{"compound": "RuIr2Co", "space_group": "I-4m2", "system": "neutral Co vacancy, 32-atom cell, from the pure elements", "method": "HSE06", "remark": "doubtful: it includes the strain energy of another functional's geometry", "formation energy [eV]": 1.2}
{"compound": "AlZnPtRu", "space_group": "F-43m, #216", "system": "neutral Al monovacancy, 32-site supercell, all Δμ = 0 relative to the elemental phases", "method": "BEEF-vdW", "remark": "doubtful: it includes the strain energy of another functional's geometry", "formation energy [eV]": 3.6}
{"compound": "Ag3Au2Y3", "space_group": "P31m, #157", "system": "neutral H in an interstitial position, 24-site supercell, all Δμ = 0 relative to the elemental phases", "method": "HSE06", "remark": "doubtful: it includes the strain energy of another functional's geometry", "formation energy [eV]": -0.2}
{"compound": "Ca3BaSe4", "space_group": "P6_3/mmc, #194", "system": "neutral interstitial Ca, 48-site supercell, all Δμ = 0 relative to the elemental phases", "method": "r2SCAN", "formation energy [eV]": 3.2}
{"compound": "CuAlSeTe", "space_group": "I212121", "system": "neutral Te vacancy, 32-atom cell, from the pure elements", "method": "LDA", "remark": "doubtful: it includes the strain energy of another functional's geometry", "formation energy [eV]": 3.1}
{"compound": "Ga2In3As4Sb", "space_group": "Cm, #8", "system": "neutral F in an interstitial position, 30-site supercell, all Δμ = 0 relative to the elemental phases", "method": "LDA", "remark": "doubtful: it includes the strain energy of another functional's geometry", "formation energy [eV]": -1.9}
{"compound": "MgInGaTe4", "space_group": "I-4", "system": "neutral Ga-on-In antisite, 35-atom cell, from the pure elements", "method": "LDA", "remark": "doubtful: it includes the strain energy of another functional's geometry", "formation energy [eV]": 0.2}
{"compound": "AlIn5As6", "space_group": "P31m, #157", "system": "neutral In monovacancy (site 1 of 2), 36-site supercell, all Δμ = 0 relative to the elemental phases", "method": "LDA", "remark": "doubtful: it includes the strain energy of another functional's geometry", "formation energy [eV]": 3.5}
{"compound": "Al4MoTi", "space_group": "I-4m2, #119", "system": "neutral Mo monovacancy, 48-site supercell, all Δμ = 0 relative to the elemental phases", "method": "r²SCAN+SOC", "remark": "doubtful: it includes the strain energy of another functional's geometry", "formation energy [eV]": 0.5}
{"compound": "AlCrLa3S7", "space_group": "P6_3, #173", "system": "neutral O in an interstitial position, 24-site supercell, all Δμ = 0 relative to the elemental phases", "method": "HSE06", "remark": "doubtful: it includes the strain energy of another functional's geometry", "formation energy [eV]": -1.0}
{"compound": "Al2AsSb", "space_group": "Pmm2", "system": "neutral Al-on-As antisite (site 2 of 2), 48-atom cell, from the pure elements", "method": "r2SCAN", "remark": "doubtful", "formation energy [eV]": 3.7}
{"compound": "Sn3Ti2SSe9", "space_group": "P1, #1", "system": "neutral Se monovacancy (site 7 of 9), 30-site supercell, all Δμ = 0 relative to the elemental phases", "method": "r²SCAN+D3(BJ)", "remark": "doubtful: it includes the strain energy of another functional's geometry", "formation energy [eV]": 0.9}
{"compound": "Al5CoNb", "space_group": "P4/mmm, #123", "system": "neutral Al monovacancy (11-fold site), 28-site supercell, all Δμ = 0 relative to the elemental phases", "method": "TM", "remark": "doubtful: it includes the strain energy of another functional's geometry", "formation energy [eV]": 2.0}
{"compound": "ZnNi4Sc", "space_group": "F-43m, #216", "system": "neutral Zn on the Ni site, 24-site supercell, all Δμ = 0 relative to the elemental phases", "method": "MACE-MPA-0 (machine-learned potential)", "formation energy [eV]": 0.0}
{"compound": "Zn5MgO6", "space_group": "C2/m, #12", "system": "neutral O monovacancy (next to 6 Zn), 36-site supercell, all Δμ = 0 relative to the elemental phases", "method": "PBEsol", "formation energy [eV]": 4.2}
{"compound": "AlTiN", "space_group": "I-4m2, #119", "system": "neutral Ti on the Al site, 30-site supercell, all Δμ = 0 relative to the elemental phases", "method": "HSE06", "remark": "doubtful: it includes the strain energy of another functional's geometry", "formation energy [eV]": -2.1}
{"compound": "TiLaSb2", "space_group": "P4/nmm, #129", "system": "neutral La monovacancy, 32-site supercell, all Δμ = 0 relative to the elemental phases", "method": "r²SCAN+SOC", "remark": "doubtful: it includes the strain energy of another functional's geometry", "formation energy [eV]": 4.0}
{"compound": "IrRb4O4", "space_group": "C2/m, #12", "system": "neutral Rb monovacancy (4-fold site), 36-site supercell, all Δμ = 0 relative to the elemental phases", "method": "r2SCAN", "formation energy [eV]": 1.8}
{"compound": "TaScBa2O6", "space_group": "Amm2, #38", "system": "neutral interstitial O, 30-site supercell, all Δμ = 0 relative to the elemental phases", "method": "HSE06", "remark": "doubtful: it includes the strain energy of another functional's geometry", "formation energy [eV]": 1.1}
{"compound": "Ni6RhFe", "space_group": "P-6m2, #187", "system": "neutral Rh on the Ni site (site 2 of 2), 24-site supercell, all Δμ = 0 relative to the elemental phases", "method": "PBEsol", "formation energy [eV]": 0.2}
{"compound": "V2Nb3TaC3", "space_group": "P3m1, #156", "system": "neutral Ta monovacancy, 36-site supercell, all Δμ = 0 relative to the elemental phases", "method": "r2SCAN", "formation energy [eV]": 4.9}
{"compound": "Sr4P2ClBr", "space_group": "P2/m, #10", "system": "neutral P monovacancy (site 1 of 2), 32-site supercell, all Δμ = 0 relative to the elemental phases", "method": "HSE06", "remark": "doubtful: it includes the strain energy of another functional's geometry", "formation energy [eV]": 4.1}
{"compound": "ZrTi3V2Si6", "space_group": "Pm", "system": "neutral N interstitial, 24-atom cell, from the pure elements", "method": "r2SCAN", "formation energy [eV]": -0.9}
{"compound": "Zn4CdS5", "space_group": "Cm, #8", "system": "neutral H in an interstitial position, 30-site supercell, all Δμ = 0 relative to the elemental phases", "method": "PBEsol", "formation energy [eV]": 2.2}